DFT results

(010)-oriented LuB2C surface [Pbam, #55], 13.5 Å thick film / vdW-DF-C09 (remark: doubtful: it includes the strain energy of another functional's geometry) / surface formation energy 3.71 J/m²
SrIr2O6 [P-31m, #162] / DFT (LDA) / density of states within about 0.4 eV of the Fermi energy 0.752 states/eV per atom / spin polarization near the Fermi level 4.66 % / maximum local spin moment 0.377 μB
(101)-oriented Nb5S4 surface [I4/m, #87], 12.5 Å thick film / PET-MAD-S 1.6 (machine-learned potential) / surface formation energy 1.50 J/m²
(101)-oriented FeBi2 surface [I4/mcm, #140], 10.9 Å thick film / HSE12 / density of states within about 0.2 eV of the Fermi energy 0.277 states/eV per atom / spin polarization near the Fermi level 25.74 %
Ti2Ga [I4/mmm], Si substituting for Ga, 1 in 9 / BEEF-vdW (remark: doubtful: it includes the strain energy of another functional's geometry) / substitution energy E_sub -0.39 eV
W4Os8Ga3Sn [I4/mmm, #139] / PET-OMAD-S (machine-learned potential) / incompressibility 276 GPa
Ge2Sb4Se3Te5 [Cm], I substituting for Se (next to 3 Sb), 1 in 9 / optPBE-vdW (remark: doubtful: it includes the strain energy of another functional's geometry) / substitution energy E_sub 0.14 eV
(10-10)-oriented hexagonal BaBr2 surface, 21.9 Å thick film / MS1 / ionization potential (IP) 6.87 eV